Simulation summary

rock salt MgO, Ag on the Mg site, charge +1, spin 1, about Oh symmetry, nucleus: Ag with 6 O at 2.15 Å, part of the defect and with the most spin
functional: r2SCAN on HSE06 geometries
remark: transition-metal guests' couplings missed their lab check; the orbital term is left out, and may be large
anisotropic ¹⁰⁷Ag hyperfine constant b (A∥ = a + 2b): 0.00 MHz

zinc blende SiGe (space group F-43m, cubic), Ag on the Si site, an ordered alloy, charge +1, spin 1, about Cs symmetry, nucleus: Ag with 4 Ge at 2.52 to 2.58 Å, part of the defect, 2.52 Å from the atom with the most spin
functional: HSE06
remark: transition-metal guests' couplings missed their lab check; the orbital term is left out, and may be large
anisotropic ¹⁰⁷Ag hyperfine constant b (A∥ = a + 2b): 7.39 MHz